compound	space group	case	theory	remark	result	measured
rhombohedral lithium yttrium selenide (LiYSe₂)	No. 166	cell parameters taken from LiYS₂	WC	-	calculated minimum direct band gap 2.247 eV	-
tetragonal NbSiC	No. 129	-	PET-MAD-S 1.6 (machine-learned potential)	-	bulk modulus 198 GPa	-
Y4Ga2Al	R-3m	-	r2SCAN	-	ΔHf -0.47 eV per atom	-
orthorhombic ordered Sn₀.₅Si₀.₅O₂	No. 65	(010) biaxial strain, ε = +2%	WC	-	E_strain 16.82 meV/atom; half-trace of the in-plane stress tensor (compression negative) 12.63 GPa	-
orthorhombic tungsten vanadium carbide (WVC₂)	No. 25	-	HISS	without LO-TO splitting	highest optical phonon frequency at Γ 678 1/cm	-
tetragonal Sc-Zr-Zn compound ScZrZn₂	No. 123	-	PBEsol	-	lowest optical-branch frequency at the BZ center (negative for an imaginary mode) 139.9 1/cm; phonon-limited basal-plane resistivity at 300 K 49.35 μΩ cm; 300 K lattice-scattering resistivity along c 65.69 μΩ cm; λep 0.440; electronic mean free path ℓ at 300 K 3.055 nm	-
tetragonal Ir-Pt-Ni compound Ir₂PtNi	No. 119	-	vdW-DF-cx	-	density of states within about 0.2 eV of the Fermi energy 1.175 states/eV per atom; average Fermi velocity 3.413 10⁵ m/s	-
ferroelectric lithium niobate	-	(0001) biaxial strain, ε = +2%	HSE06+BSE	-	binding energy Eb of the lowest-energy direct exciton 0.718 eV; optical gap (lowest bright exciton) 4.475 eV; n_BSE(589 nm) 2.360	unstrained LiNbO3 (R3c): refractive index = 2.29 (single crystal, at 633 nm, listed as n0)